SiO2(101) (α-cristobalite, 4.9 single silanols/nm²), band of the O-H stretch of OH bonded to Si (one mode per cell) at the reacting site before the step B-O-H* + HfCl4 → B-O-HfCl3* + HCl (earlier: BCl3 binds at O-H and loses Cl as HCl, then H2O replaces the grafted group's Cl with OH, releasing HCl (twice)), computational cell 1.6 nm² in area / PBEsol (remark: not checked against measurements; rough, from few k-points) / infrared band strength per cell, summed over the two in-plane axes: 180 km/mol